| crystal | space group | case | method | result |
|---|---|---|---|---|
| Ir2GaB2 | I4/mmm | - | r2SCAN | net magnetic moment μ 0.00 Bohr magnetons per atom |
| Cd₅TeSe₄ | I4̄m2 | - | the study of doping limits (r²SCAN+rVV10, against HSE06's band edges) | n-type doping limit (E_CBM − EF) -0.73 eV; EF − EV at the p-type doping limit -0.14 eV |
| zircon-type ScVO4 | I41/amd | gap: G0W0, wavelength: 589, thickness: 500 | r²SCAN with independent particles and G0W0's gap | polarization anisotropy of the absorption onset 0.03 eV; optical absorption coefficient α at 589 nm 0.00 per μm; theoretical maximum solar cell efficiency for a film 500 nm thick 0.0 %; independent-particle electronic dielectric constant 4.44; Abbe no. 29.9 |
| hR24-WB₃(101̄1) slab | R3̄m | - | r2SCAN | surface formation energy 2.89 J/m^2 |
| RbCu₄S₃(102) slab | P4/mmm | - | r2SCAN | electron work function 4.42 eV |
| Ru₁₅CuB₂₄ | P3m1 | copper dissolved at low concentration | r2SCAN | dopant heat of solution ΔH_sol 2.08 eV; dopant ΔH_sol at saturation 2.08 eV; volume change per dopant atom -0.7 Å^3; binding energy E_bind between a dopant atom and a vacancy 0.30 eV |
| Ag₂HgSiSe₄ | Pc | - | the study of doping limits (r²SCAN+rVV10, against HSE06's band edges) | EF − EV at the p-type doping limit 0.38 eV; n-type doping limit (E_CBM − EF) 0.54 eV |
| Sc₅SiS₄ | I4/m | Be interstitial defect | r2SCAN | single-atom beryllium binding energy in the host -2.79 eV; volume occupied by a single inserted Be atom 7.8 Å^3; change in total magnetic moment of the cell on adding one Be atom 0.00 μB |
| GeAsTe3 | R-3 | - | r²SCAN+rVV10 | net magnetic moment μ 0.00 Bohr magnetons per atom |
| La2SbH3 | P-3m1 | (0001) surface | r2SCAN | surface formation energy 0.73 J/m^2 |
| OsNb₈Mo₃O₃₂ | P1 | - | r2SCAN | G 55 GPa; Young's modulus 146 GPa |
| Li₂Ag₅Cd | Pbam | - | r2SCAN | G 26 GPa; Young's modulus 70 GPa |